## (010)-oriented Ga2AlAs3 surface in Imm2, thickness t = 12.1 Å
r2SCAN+D4 results
remark: doubtful: it includes the strain energy of another functional's geometry
surface energy σ: 0.82 J/m^2

## (010)-oriented Ni2GeSi surface in Pmc2_1, thickness t = 5.6 Å
DFT-LDA results
remark: doubtful: it includes the strain energy of another functional's geometry
surface energy σ: 2.35 J/m^2

## (001)-oriented E-phase TiNiSi surface, thickness t = 10.5 Å
DFT-LDA results
remark: doubtful: it includes the strain energy of another functional's geometry
surface energy σ: 3.22 J/m^2

## (100)-oriented CaMnSi surface in P4/nmm, thickness t = 3.9 Å
MACE-MPA-0 (machine-learned potential) results
surface energy σ: 1.09 J/m^2